According to ωB97M-V/SMD//B3LYP-D4 with 12 explicit outer waters, the aqueous equilibrium [Cd(C3H4N2)(H2O)5]²⁺ + C3H4N2 ⇌ [Cd(C3H4N2)2(H2O)4]²⁺ + H2O (ligand, in any protonation state: imidazole) (remark: this method missed its lab check; the method's mean absolute error on like measurements is 2.5 log units) has a lg K for complex formation at 25 °C of 2.2 and a Δ_rG⦵(25 °C) of -12.6 kJ/mol.
According to ωB97M-V/C-PCM//B3LYP-D4 with no outer waters, the equilibrium between [Sr(H2O)9]²⁺ + C10H12N2O8⁴⁻ and [Sr(C10H12N2O8)(H2O)3]²⁻ + 6 H2O in water (ligand, in any protonation state: ethylenediaminetetraacetate) (remark: the same calculation in ωB97M-V/SMD missed its lab check) has a lg K for complex formation at 25 °C of 32.7.